- alpha-quartz SiO2 (P3221), As on Si's site next to P on Si's site, charge -1, spin 1/2, about C1 symmetry, nucleus: O with 1 Si at 1.57 Å and 1 As at 1.93 Å, 1.93 Å from the atom with the most spin: HSE06 (remark: this charge is never the stable one) isotropic ¹⁷O hyperfine coupling a -18.4 MHz, axial ¹⁷O hyperfine coupling b (A∥ = a + 2b) -9.52 MHz, quadrupole coupling eQVzz/h of ¹⁷O -3.30 MHz, field-gradient asymmetry η 0.83, net spin on the atom (in its Voronoi cell) 0.065 electrons, net s spin on the atom (in its PAW sphere) 0.002 electrons